compound  symmetry  system  method  remark  ¹⁷O quadrupole coupling constant [MHz]  spin density integrated over the atom's Voronoi cell [electrons]
HfO2  Pca21  Mg on Hf's site next to Ta on Hf's site, charge -2, spin 1/2, about C1 symmetry, nucleus: O with 1 Ta at 2.03 Å and 2 Hf at 2.11 to 2.15 Å, 2.03 Å from the atom with the most spin  r²SCAN on HSE06 geometries  the electron may be partly the host's own  2.34  0.044